DFT results

Calculations on PdHf₇O₁₆ (011) (Cc) with r²SCAN yield a surface energy per unit area of 1.70 J/m².

Calculations on the (100) surface of Cs₂WO₄ (cesium tungstate) (Fmm2) with r2SCAN+rVV10 yield a surface energy per unit area of 0.23 J/m².

With r2SCAN+rVV10, we obtain for La₃Zn₃As₃N₂ (012) (Pmmn) a surface energy per unit area of 0.78 J/m².

Calculations on Li₃Ti₃Ta₅Co₈Si₈ (102) (Amm2) (no spin) with r²SCAN (remark: may be polar) yield a surface energy per unit area of 2.29 J/m².

Calculations on Ti₁₃Ir₄Pd₁₅N₆ (100) (Pm-3m) with PBEsol yield a surface energy per unit area of 2.10 J/m².

With r²SCAN, we obtain for Sc₃PdCu (110) (P4/nmm) a surface energy per unit area of 1.27 J/m².

Calculations on the (001) surface of LaTi3NbN5 (Pmmn) with r²SCAN yield a surface energy per unit area of 1.07 J/m².

Calculations on NbMo₂Au₂ (001) (I4/mmm) with r2SCAN+rVV10 yield a surface energy per unit area of 1.75 J/m².